Computed values

Within DFT-r2SCAN, a (010)-oriented surface of MgTiO3 (magnesium titanium trioxide) (No. 2) (thickness t = 9.7 Å) is found to have an electron affinity χ of 3.80 eV.

Magnesium-site gold (next to 4 Ag and 4 Mg) in Mg2LaAg (No. 216) (substituted fraction x = 1/16) was studied in DFT-r2SCAN, where its lattice constant a equals 7.301 Å, its ⟨d⟩ from the doped site to its 8 NNs equals 3.087 Å and its ΔV_atom/V_atom equals -0.918 %.

Within v2-sregTM, the Mn2AsSb (11-20) surface (No. 187) (thickness t = 7.5 Å) is found to have an average DOS within approximately ±0.2 eV of the Fermi level of 0.602 states/eV per atom, a near-E_F spin polarization of -5.99 % and a largest single-site spin moment (m_max) of 3.698 μ_B.

Within MACE-MPA-0 (machine-learned potential), a neutral missing carbon atom (site 1 of 2) in TiTaC (No. 160) (24-atom simulation cell, with respect to the elemental phases) is found to have an E_form of 2.51 eV.